Zn2HgCdTe2Se2 in Cm / r²SCAN+D4 (remark: doubtful: it includes the strain energy of another functional's geometry) / energy of mixing from CdHgZn2Te4 and CdHgZn2Se4 in the Cm structure 12.62 meV/atom